transition-state theory on rev-vdW-DF2//r2SCAN+rVV10 run on β-Si3N4(0001) with 6.0 OH and 6.0 NH per nm², carrying the product of O-H* + Ru(cymene)(chd) → O-Ru(cymene)(chd·H)*, H2 adsorbed, in-plane cell area 1.50 nm², pressure of the gas 10 Pa (remark: not checked against measurements; the slab has a lower form) finished: log10 of the equilibrium site occupancy (fraction of sites) by the intact molecule at 250 °C, neglecting reactions = -8.0
transition-state theory on r2SCAN+rVV10 run on Ru(0001), with a quarter layer of O in hcp hollows (2×2), tetrakis(dimethylamido)hafnium adsorbed on a full inhibitor layer of (dimethylamino)trimethylsilane (bound by SiMe3(NMe2) → SiC3H9* + C2H6N*; 1.1 per nm²), less one molecule per cell,, 1.76 nm² cell, gas at 10 Pa (remark: not checked against measurements; with estimated vibrations) finished: log10 of the equilibrium site occupancy (fraction of sites) by the intact molecule at 250 °C, neglecting reactions = 0.0